Sc4CNO2 [I4/mmm], neutral C vacancy, 40-atom cell by r²SCAN-L => density of states within about 0.4 eV of the Fermi level 0.230 states/eV per atom
Ni3Ag6Sb2 [C2/m] by DFT (r2SCAN) => calculated band gap 0.0 eV
Sr4GaSi3 [Pmm2], substitutional Ge impurity at the Si site (GeSi) (site 1 of 3), 1 in 12 by DFT (PBEsol) => substitution energy -0.3 eV
FeCo2Ni (110) surface [P4mm], 7.0 Å film by MEAM (force field) => surface energy 2.1 J/m²
BaCuBiAs [P4/nmm] by HLE17 => density of states within about 0.4 eV of the Fermi level 0.555 states/eV per atom
La2CoAg (110) surface [P21/m], 10.3 Å film by DFT (PBEsol) => density of states within about 0.2 eV of the Fermi level 0.809 states/eV per atom
Au6Ag5Cu [Immm], neutral Au interstitial (Au_i), 36-atom cell, from the pure elements by SOGGA (remark: doubtful: it includes the strain energy of another functional's geometry) => formation energy 1.6 eV
MgTiNi4 [F-43m], Cu substituting for Ni, 1 in 16 by r²SCAN+rVV10 => substitution energy 0.4 eV